When a neutral vacancy on the Ca sublattice in Ca<sub>3</sub>Ge<sub>4</sub>Ir<sub>4</sub> (I-43m) (supercell of 33 atoms) is calculated with HSE06, the density of electronic states g(E) within roughly 0.4 eV on either side of the Fermi level is 0.373 states/eV per atom.

We ran PET-OMat-S (machine-learned potential) on SrMgCdSbBi (Cm) and found that its mixing enthalpy with respect to P3m1 SrMg<sub>2</sub>SbBi and P3m1 SrCd<sub>2</sub>SbBi is -4.042 meV/atom.

We ran WC on substitutional S on the O site in GaO<sub>6</sub>Sr<sub>2</sub>Ta (Fm-3m) (site fraction 1/18) (remark: doubtful: it includes the strain energy of another functional's geometry) and found that its substitution energy E<sub>sub</sub> is 4.48 eV.

When the (10-10) surface of LaPdAg2In4 (R-3m) (5.4 Å film) is calculated with MACE-MPA-0 (machine-learned potential), the surface formation energy is 0.62 J m⁻².

When substitutional Sb on the Ge site in GeSc<sub>2</sub>Te (P6<sub>3</sub>/mmc) (site fraction 1/8) is calculated with r2SCAN, the lattice constant a is 4.044 Å, the c lattice constant is 13.42 Å, the mean dopant–neighbour distance over the 6 closest atoms is 2.865 Å and the relative variation of the volume per atom is 1.161 %.

When the (110) surface plane of Ca<sub>2</sub>O<sub>6</sub>RhRu (C2/m) (film thickness 5.9 Å) is calculated with HSE06, the largest local spin magnetic moment μ<sub>spin</sub> is 1.463 Bohr magnetons.

When Ag<sub>4</sub>Cd<sub>6</sub>Sr (P-6m2) is calculated with PBEsol, the V/N is 21.6 A^3/atom.

We ran r2SCAN+rVV10 on the (100) surface of NiCu3 (I4/mmm) (8.9 Å film) and found that its density of electronic states g(E) within roughly 0.2 eV on either side of the Fermi level is 0.459 states/eV per atom.

When Ir substituting for Zn in ZnTe (F-43m) (1 in 16) is calculated with r2SCAN, the lattice constant a is 6.110 Å and the relative variation of the volume per atom is -0.196 %.

When substitutional Sn on the Ga site in GaZnZr<sub>4</sub> (I422) (site fraction 1/4) is calculated with r2SCAN+SOC, the substitution energy E<sub>sub</sub> is 0.15 eV.

When Ag<sub>3</sub>Ca<sub>2</sub>Y<sub>4</sub> (Amm2) is calculated with PET-OMat-S (machine-learned potential), the ΔH<sub>f</sub> is -0.13 eV/atom.

We ran HSE06 on the (001) surface plane of CaCs<sub>2</sub>F<sub>4</sub> (I4/mmm) (film thickness 14.7 Å) and found that its calculated direct band gap is 6.982 eV.

When the (100) surface of Ta2Mo (C2/m) (12.0 Å film) is calculated with r2SCAN, the calculated electronic band gap is 0.00 eV.

We ran HSE06 on the (010) surface plane of ordered Sn<sub>0.4</sub>Ge<sub>0.6</sub>Se<sub>0.8</sub>Te<sub>0.2</sub> (Cm) (film thickness 6.1 Å) and found that its calculated direct band gap is 1.331 eV.

When a two-dimensional (2D) nanosheet of AgF<sub>12</sub>Ta<sub>2</sub> (P-1) (1-layer) is calculated with SOGGA, the work function Φ is 8.48 eV.

We ran r2SCAN on substitutional Rh on the Ge site in spinel GeNi<sub>2</sub>O<sub>4</sub> (site fraction 1/4) and found that its total spin moment m<sub>s</sub> of the cell is 15 Bohr magnetons and its largest local spin magnetic moment μ<sub>spin</sub> is 1.643 Bohr magnetons.